We ran GGA-PBE on the (11-20) surface of ZrTaCN in R3m (8.0 Å film) and found that its WF is 3.35 eV.

When ordered InTe0.5Se0.5 in P63mc is calculated with HSE06@PBE, the theoretical energy gap is 0.67 eV.